Q: What does r²SCAN give for LiRuPb2O6 [I4/m, No. 87]?
A: The reflectance at 589 nm is 41.91 %, the refractive index at 589 nm is 2.159, the extinction coefficient at 589 nm is 2.211, the refractive index at 193 nm is 2.548 and the extinction coefficient at 193 nm is 1.382.

Q: What does MS-B86bl give for IrAlO4 [I41md, No. 109]?
A: The reflectance at 589 nm is 28.99 %, the refractive index at 589 nm is 2.301, the extinction coefficient at 589 nm is 1.437, the refractive index at 193 nm is 2.514 and the extinction coefficient at 193 nm is 1.222.

Q: What does PBEsol give for Hg2Zn2S3Te [P4mm]?
A: The reflectance at 589 nm is 33.32 %, the refractive index at 589 nm is 3.433, the extinction coefficient at 589 nm is 0.972, the refractive index at 193 nm is 1.694 and the extinction coefficient at 193 nm is 2.130.

Q: What does TM give for In2GaTe2S [P4mm, No. 99] (at 2 GPa)?
A: The reflectance at 589 nm is 37.62 %, the refractive index at 589 nm is 3.000, the extinction coefficient at 589 nm is 1.799, the refractive index at 193 nm is 1.009 and the extinction coefficient at 193 nm is 2.141.

Task: estimate the r²SCAN result for ZnV2O4 [I41/amd].
Answer: reflectance at 589 nm 15.65 %, refractive index at 589 nm 2.280, extinction coefficient at 589 nm 0.230, refractive index at 193 nm 2.856 and extinction coefficient at 193 nm 1.014

Q: What does r²SCAN give for Y4LuP5 [I4/m, No. 87] (+3% biaxial strain in the (001) plane, other dimensions held)?
A: The reflectance at 589 nm is 36.76 %, the refractive index at 589 nm is 3.424, the extinction coefficient at 589 nm is 1.444, the refractive index at 193 nm is 1.806 and the extinction coefficient at 193 nm is 2.179.

Q: What does r²SCAN give for VTi2Si3C6 [P3m1, No. 156]?
A: The reflectance at 589 nm is 35.80 %, the refractive index at 589 nm is 3.816, the extinction coefficient at 589 nm is 0.763, the refractive index at 193 nm is 1.788 and the extinction coefficient at 193 nm is 1.817.

Q: What does PBEsol give for SnCdSSe [P2/m, No. 10] (-1.6% biaxial strain in the (001) plane)?
A: The reflectance at 589 nm is 41.98 %, the refractive index at 589 nm is 3.721, the refractive index at 193 nm is 1.005 and the extinction coefficient at 193 nm is 1.894.

Q: What does r²SCAN give for niobium arsenide [Pnma, No. 62] (on the lattice of MoAs)?
A: The reflectance at 589 nm is 47.72 %, the refractive index at 589 nm is 3.560, the refractive index at 193 nm is 2.212 and the extinction coefficient at 193 nm is 2.519.

Q: What does PBEsol give for LaIn2BiSe4 [P2/m, No. 10] (+2.4% biaxial strain in the (010) plane, other dimensions held)?
A: The reflectance at 589 nm is 48.29 %, the refractive index at 589 nm is 4.449, the extinction coefficient at 589 nm is 2.172, the refractive index at 193 nm is 0.787 and the extinction coefficient at 193 nm is 1.777.

Q: What does HSE06+D3(BJ) give for As2SSe2 [C2/m] (at 1 GPa)?
A: The reflectance at 589 nm is 47.02 %, the refractive index at 589 nm is 4.930, the extinction coefficient at 589 nm is 1.435, the refractive index at 193 nm is 1.224 and the extinction coefficient at 193 nm is 2.132.
Experiment gives As2SSe2 (amorphous) at ambient pressure a refractive index of 2.7 (at 1550 nm).

Task: estimate the mBEEF result for Au6Al [R-3, No. 148] (at 20 GPa).
Answer: reflectance at 589 nm 77.90 %, refractive index at 589 nm 0.879, extinction coefficient at 589 nm 3.518, refractive index at 193 nm 1.765 and extinction coefficient at 193 nm 1.457